DFT results

* C$_{3}$H$_{3}$O$_{2}$Br [Cmc2$_{1}$]: r2SCAN+rVV10 mean electron effective mass 5.80 m_e
* NdBr$_{2}$F [R3m]: r2SCAN+rVV10 mean electron effective mass 0.95 m_e
* Y$_{2}$BiSbO$_{8}$ [Cmmm]: r²SCAN mean electron effective mass 0.35 m_e
* Li$_{2}$PaRuO$_{6}$ [R$\bar{3}$]: r²SCAN mean electron effective mass 2.10 m_e
* Ba2Mn2F11 [P32]: r2SCAN+U mean electron effective mass 7.30 m_e
* Rb2Zn(CO3)2 [C2/m]: r²SCAN mean electron effective mass 0.90 m_e
* RbSiSe$_{3}$ [P$\bar{1}$]: r2SCAN+rVV10 mean electron effective mass 0.88 m_e
* BaCaMgF$_{6}$ [P$\bar{3}$1c]: r²SCAN mean electron effective mass 0.57 m_e
* KYPdCl6 [P312]: r2SCAN+rVV10 mean electron effective mass 17.00 m_e
* Bi2ZnF8 [C2/m]: r²SCAN mean electron effective mass 1.30 m_e
* C10H11MnO3 [P21/m]: r2SCAN+rVV10 mean electron effective mass 8.60 m_e
* BaV$_{2}$O$_{4}$(SeO$_{3}$)$_{2}$·H$_{2}$O [P2$_{1}$/c]: r²SCAN mean electron effective mass 1.80 m_e